* dication [Co(C2H4N4)(H2O)5]²⁺ in water, octahedral, quartet, ligand bound by 1 ring N, protonated at ring N; ligand, in any protonation state: 3-amino-1,2,4-triazole: ωB97M-V/SMD//B3LYP-D4 with no outer waters highest occupied molecular orbital (HOMO) energy -9.103 eV, LUMO eigenvalue (state may have diffuse character) 0.383 eV, implicit solvation energy -895.9 kJ mol⁻¹, μ (center-of-mass origin) 14.26 D
* [Ir(NH3)3(H2O)3]³⁺(aq), octahedral, S = 0: ωB97M-V/SMD//B3LYP-D4 with no outer waters highest occupied molecular orbital (HOMO) energy -10.337 eV, LUMO eigenvalue (state may have diffuse character) 0.386 eV, implicit solvation energy -1894.0 kJ mol⁻¹, μ (center-of-mass origin) 3.28 D
* [Hf(C2H4NO2)(OH)5]²⁻(aq), pentagonal bipyramidal, singlet, ligand bound by 1 amine N and 1 carboxyl O; ligand, in any protonation state: glycinate: ωB97M-V/SMD//B3LYP-D4 with no outer waters highest occupied molecular orbital (HOMO) energy -9.746 eV, LUMO eigenvalue (state may have diffuse character) 0.906 eV, implicit solvation energy -885.3 kJ mol⁻¹, μ (center-of-mass origin) 8.83 D
* [Fe(NH3)3(H2O)3]³⁺(aq), oct., spin mult. 6: ωB97M-V/SMD//B3LYP-D4 with no outer waters highest occupied molecular orbital (HOMO) energy -11.689 eV, LUMO eigenvalue (state may have diffuse character) -2.194 eV, implicit solvation energy -1870.3 kJ mol⁻¹, μ (center-of-mass origin) 2.42 D
* [FeCl2(H2O)4]+ in aqueous media, oct., spin mult. 6: ωB97M-V/SMD//B3LYP-D4 with no outer waters highest occupied molecular orbital (HOMO) energy -10.473 eV, LUMO eigenvalue (state may have diffuse character) -1.916 eV, implicit solvation energy -391.8 kJ mol⁻¹, μ (center-of-mass origin) 17.30 D
* aqueous H3SiO4⁻ ion, singlet, protonated at O ×3; ligand, in any protonation state: silicate: ωB97M-V/SMD//B3LYP-D4 with no outer waters highest occupied molecular orbital (HOMO) energy -9.673 eV, LUMO eigenvalue (state may have diffuse character) 0.750 eV, implicit solvation energy -328.1 kJ mol⁻¹, μ (center-of-mass origin) 2.56 D
* aqueous [Ti(C7H4O3)(OH)2(H2O)2] complex, distorted octahedral, singlet, ligand bound by 1 carboxyl O and 1 phenolic O; ligand, in any protonation state: salicylate: ωB97M-V/SMD//B3LYP-D4 with no outer waters highest occupied molecular orbital (HOMO) energy -8.523 eV, LUMO eigenvalue (state may have diffuse character) 0.106 eV, implicit solvation energy -179.5 kJ mol⁻¹, dipole magnitude 16.92 D
* [Fe(HCO3)(OH)(H2O)4]+ in aqueous media, octahedral, sextet, ligand bound by 1 O, protonated at O; ligand, in any protonation state: carbonate: ωB97M-V/SMD//B3LYP-D4 with no outer waters highest occupied molecular orbital (HOMO) energy -10.886 eV, LUMO eigenvalue (state may have diffuse character) -1.221 eV, implicit solvation energy -406.5 kJ mol⁻¹, μ (center-of-mass origin) 15.89 D
* dication [Fe(CH2N4)(OH)(H2O)4]²⁺ in water, octahedral, sextet, ligand bound by 1 ring N, protonated at ring N; ligand, in any protonation state: tetrazolate: ωB97M-V/SMD//B3LYP-D4 with no outer waters highest occupied molecular orbital (HOMO) energy -11.263 eV, LUMO eigenvalue (state may have diffuse character) -1.604 eV, implicit solvation energy -884.5 kJ mol⁻¹, μ (center-of-mass origin) 8.58 D
* C4H8NO4⁺ in aqueous solution, singlet, protonated at amine N and carboxyl O ×2; ligand, in any protonation state: iminodiacetate: ωB97M-V/SMD//B3LYP-D4 with no outer waters highest occupied molecular orbital (HOMO) energy -11.271 eV, LUMO eigenvalue (state may have diffuse character) 0.778 eV, implicit solvation energy -318.7 kJ mol⁻¹, μ (center-of-mass origin) 2.83 D
* [CeCl(OH)(H2O)6]+ in aqueous media, dodecahedral, doublet: ωB97M-V/SMD//B3LYP-D4 with no outer waters highest occupied molecular orbital (HOMO) energy -8.611 eV, LUMO eigenvalue (state may have diffuse character) 0.307 eV, implicit solvation energy -398.5 kJ mol⁻¹, μ (center-of-mass origin) 4.77 D
* [WO(O2)2(OH)2]²⁻(aq), distorted pentagonal bipyramidal, singlet, ligand bound by 4 O; ligand, in any protonation state: peroxide: ωB97M-V/SMD//B3LYP-D4 with no outer waters highest occupied molecular orbital (HOMO) energy -9.107 eV, LUMO eigenvalue (state may have diffuse character) 1.043 eV, implicit solvation energy -883.2 kJ mol⁻¹, μ (center-of-mass origin) 2.43 D
* aqueous [Cu(OH)(H2O)5]⁺, octahedral, doublet: ωB97M-V/SMD//B3LYP-D4 with no outer waters highest occupied molecular orbital (HOMO) energy -10.103 eV, LUMO eigenvalue (state may have diffuse character) -0.353 eV, implicit solvation energy -352.3 kJ mol⁻¹, μ (center-of-mass origin) 8.16 D
* [Zn(C2H2N3)(H2O)5]+ in aqueous media, octahedral, singlet, ligand bound by 1 ring N; ligand, in any protonation state: 1,2,3-triazole: ωB97M-V/SMD//B3LYP-D4 with no outer waters highest occupied molecular orbital (HOMO) energy -9.468 eV, LUMO eigenvalue (state may have diffuse character) 0.491 eV, implicit solvation energy -309.9 kJ mol⁻¹, μ (center-of-mass origin) 8.36 D
* aqueous [Mg(NH2OH)(H2O)5]²⁺, octahedral, singlet, ligand bound by 1 O on N, protonated at amine N; ligand, in any protonation state: hydroxylamine: ωB97M-V/SMD//B3LYP-D4 with no outer waters highest occupied molecular orbital (HOMO) energy -10.452 eV, LUMO eigenvalue (state may have diffuse character) 0.397 eV, implicit solvation energy -854.5 kJ mol⁻¹, μ (center-of-mass origin) 3.07 D
* dication [Ni(NH3)4(H2O)2]²⁺ in water, octahedral structure, 2S + 1 = 3: ωB97M-V/SMD//B3LYP-D4 with no outer waters highest occupied molecular orbital (HOMO) energy -9.534 eV, LUMO eigenvalue (state may have diffuse character) 0.589 eV, implicit solvation energy -828.6 kJ mol⁻¹, μ (center-of-mass origin) 3.49 D
* [GeF4(OH)2]²⁻(aq), octahedral, S = 0: ωB97M-V/SMD//B3LYP-D4 with no outer waters highest occupied molecular orbital (HOMO) energy -10.311 eV, LUMO eigenvalue (state may have diffuse character) 0.906 eV, implicit solvation energy -902.8 kJ mol⁻¹, μ (center-of-mass origin) 3.77 D
* dication [Ru(H2O)6]²⁺ in water, octahedral, S = 0: ωB97M-V/SMD//B3LYP-D4 with no outer waters highest occupied molecular orbital (HOMO) energy -8.436 eV, LUMO eigenvalue (state may have diffuse character) 0.302 eV, implicit solvation energy -910.0 kJ mol⁻¹, μ (center-of-mass origin) 0.05 D
* [In(C6H5O7)(OH)(H2O)2]⁻ in aqueous solution, distorted octahedral, singlet, ligand bound by 1 alcohol OH and 2 carboxyl O, protonated at coordinated alcohol O; ligand, in any protonation state: citrate: ωB97M-V/SMD//B3LYP-D4 with no outer waters highest occupied molecular orbital (HOMO) energy -9.740 eV, LUMO eigenvalue (state may have diffuse character) 0.308 eV, implicit solvation energy -443.2 kJ mol⁻¹, μ (center-of-mass origin) 22.15 D
* aqueous [Ta(C6H4O2)2(OH)(H2O)2] complex, pentagonal bipyramidal, singlet, ligand bound by 4 phenolic O; ligand, in any protonation state: catecholate: ωB97M-V/SMD//B3LYP-D4 with no outer waters highest occupied molecular orbital (HOMO) energy -7.909 eV, LUMO eigenvalue (state may have diffuse character) 0.672 eV, implicit solvation energy -156.1 kJ mol⁻¹, dipole magnitude 12.10 D
* aqueous [NbO(NH3)(OH)3(H2O)], distorted octahedral, singlet: ωB97M-V/SMD//B3LYP-D4 with no outer waters highest occupied molecular orbital (HOMO) energy -10.662 eV, LUMO eigenvalue (state may have diffuse character) 0.669 eV, implicit solvation energy -144.1 kJ mol⁻¹, dipole magnitude 11.11 D
* [La(HPO4)(H2O)8]+ in aqueous media, capped square antiprismatic, singlet, ligand bound by 1 phosphoryl O, protonated at phosphoryl O; ligand, in any protonation state: phosphate: ωB97M-V/SMD//B3LYP-D4 with no outer waters highest occupied molecular orbital (HOMO) energy -9.742 eV, LUMO eigenvalue (state may have diffuse character) 0.312 eV, implicit solvation energy -608.6 kJ mol⁻¹, μ (center-of-mass origin) 29.86 D
* [MoF3(OH)2(H2O)]⁻ in aqueous solution, distorted octahedral, triplet: ωB97M-V/SMD//B3LYP-D4 with no outer waters highest occupied molecular orbital (HOMO) energy -7.915 eV, LUMO eigenvalue (state may have diffuse character) 0.496 eV, implicit solvation energy -309.6 kJ mol⁻¹, μ (center-of-mass origin) 5.60 D
* aqueous [CeCl2(H2O)6]²⁺, square antiprismatic, singlet: ωB97M-V/SMD//B3LYP-D4 with no outer waters highest occupied molecular orbital (HOMO) energy -10.729 eV, LUMO eigenvalue (state may have diffuse character) -2.825 eV, implicit solvation energy -1059.9 kJ mol⁻¹, μ (center-of-mass origin) 24.78 D